* Ca2PdO4 [Pbam], (130) surface: DFT (r2SCAN) surface energy per unit area 1.54 J m-2
* Hf5Ge3B [P6_3/mcm], (10-10) slab: DFT (r2SCAN) surface energy per unit area 1.73 J m-2
* Cs4Te3S3 [P1], (-111) slab: r2SCAN+rVV10 surface energy per unit area 0.27 J m-2
* K4Pd2TeSe2S [Pmm2], (001) slab: r2SCAN+rVV10 (remark: may be polar) surface energy per unit area 0.53 J m-2